First-principles data

formula & space group & case & functional & remark & [ρ(B) − ρ(0)]/ρ(0) (orbital, B ⊥ J, mean of three axes, Bλ = 100 T nm) [%] & [ρ(B) − ρ(0)]/ρ(0) (orbital, B ⊥ J, mean of three axes, Bλ = 1000 T nm) [%] & orbital contribution to the longitudinal magnetoresistance at Bλ = 100 T nm, averaged over x, y and z [%] & orbital contribution to the longitudinal magnetoresistance at Bλ = 1000 T nm, averaged over x, y and z [%] \\
\hline
Li$_2$CdGe & Fm$\bar{3}$m & geometry optimized at the r²SCAN level & PBEsol + Boltzmann transport with a constant mean free path & not checked against measurements; the lattice has imaginary phonons at 295 K in one or more functionals & 1.3 & 37 & 0.98 & 17 \\
Y2Al & Pnma & r2SCAN structure, axes b < a < c & PBEsol + Boltzmann transport with a constant mean free path & not checked against measurements & 2.0 & 45 & 0.76 & 11 \\
Na2AuSn3 & P63/mmc & r2SCAN structure & LAK + Boltzmann transport with a constant mean free path & not checked against measurements & 7.6 & 150 & 3.9 & 43 \\
Ru$_2$Al$_3$ & I4/mmm & geometry optimized at the r²SCAN level & HSE06 + Boltzmann transport with a constant mean free path & not checked against measurements & 0.67 & 25 & 0.14 & 7.0 \\
Ca$_5$Cu$_2$Cd & I4/mcm & geometry optimized at the r²SCAN level & r2SCAN + Boltzmann transport with a constant mean free path & not checked against measurements & 6.4 & 130 & 3.5 & 51 \\
MgPd$_2$ & Pnma & geometry optimized at the r²SCAN level, axis convention b < a < c & r2SCAN + SOC + Boltzmann transport with a constant mean free path & not checked against measurements & 3.0 & 60 & 1.0 & 14 \\
LuAg$_2$ & I4/mmm & geometry optimized at the r²SCAN level & r2SCAN + SOC + Boltzmann transport with a constant mean free path & not checked against measurements & 0.78 & 20 & 0.28 & 11 \\
C15 HfW$_2$ & - & geometry optimized at the r²SCAN level & PBEsol + Boltzmann transport with a constant mean free path & not checked against measurements & 0.72 & 27 & 0.11 & 4.2 \\
TaPd$_2$ & Immm & r²SCAN geometry, a < b < c setting & LAK + Boltzmann transport with a constant mean free path & not checked against measurements & 0.45 & 16 & 0.41 & 12 \\
filled β-Mn-type Mo$_3$Pt$_2$N & - & geometry optimized at the r²SCAN level & LAK + Boltzmann transport with a constant mean free path & not checked against measurements & 3.7 & 120 & 1.2 & 18 \\
D03 LaMg$_3$ & - & geometry optimized at the r²SCAN level & HSE06 + Boltzmann transport with a constant mean free path & not checked against measurements & 0.44 & 21 & 0.49 & 24 \\
skutterudite BaPt$_4$Ge$_{12}$ & - & geometry optimized at the r²SCAN level & PBEsol + Boltzmann transport with a constant mean free path & not checked against measurements & 5.3 & 110 & 2.6 & 36 \\
YCoSi$_2$ & Cmcm & at the r2SCAN equilibrium geometry, lattice constants ordered c < a < b & LAK + Boltzmann transport with a constant mean free path & not checked against measurements & 1.3 & 36 & 0.62 & 15 \\
Ba$_2$Cd$_3$Bi$_4$ & Cmce & r²SCAN meta-GGA geometry, axes labelled b, c, a from longest to shortest & r2SCAN + SOC + Boltzmann transport with a constant mean free path & not checked against measurements; without dispersion, so weakly bound layers or chains may lie too far apart & 3.8 & 99 & 1.5 & 32 \\
trigonal BaSi2 & P-3m1 & r2SCAN structure & PBEsol + Boltzmann transport with a constant mean free path & not checked against measurements & 1.7 & 50 & 1.3 & 31 \\
Li2Pt & P6/mmm & r2SCAN structure & HSE06 + Boltzmann transport with a constant mean free path & not checked against measurements; the lattice has imaginary phonons at 295 K in one or more functionals & 0.34 & 17 & 0.14 & 7.2 \\
CaIrSi$_3$ & I4mm & geometry optimized at the r²SCAN level & LAK + Boltzmann transport with a constant mean free path & not checked against measurements & 1.2 & 34 & 0.43 & 13 \\
YRh$_2$Si$_2$ & I4/mmm & geometry optimized at the r²SCAN level & LAK + Boltzmann transport with a constant mean free path & not checked against measurements & 0.78 & 20 & 0.39 & 12 \\
MoP$_2$ & Cmc2$_1$ & r²SCAN meta-GGA geometry, axes labelled b, c, a from longest to shortest & LAK + Boltzmann transport with a constant mean free path & not checked against measurements & 0.47 & 27 & 0.069 & 3.7 \\
ζ-Fe2N-type V$_2$C & - & r²SCAN meta-GGA geometry, axes labelled b, c, a from longest to shortest & PBEsol + Boltzmann transport with a constant mean free path & not checked against measurements & 1.8 & 61 & 0.86 & 22 \\
Mo$_2$RuB$_2$ & Pnnm & at the r2SCAN equilibrium geometry, lattice constants ordered c < a < b & r2SCAN + SOC + Boltzmann transport with a constant mean free path & not checked against measurements & 4.9 & 100 & 1.7 & 23 \\
Os$_2$B$_3$ & P6$_3$/mmc & geometry optimized at the r²SCAN level & LAK + Boltzmann transport with a constant mean free path & not checked against measurements & 0.33 & 16 & 0.086 & 3.3 \\
Rh$_2$Si & Pnma & geometry optimized at the r²SCAN level, axis convention b < a < c & HSE06 + Boltzmann transport with a constant mean free path & not checked against measurements & 2.9 & 67 & 1.3 & 22 \\
tetragonal WSi$_2$ & - & geometry optimized at the r²SCAN level & PBEsol + Boltzmann transport with a constant mean free path & not checked against measurements & 0.39 & 25 & 0.012 & 0.54 \\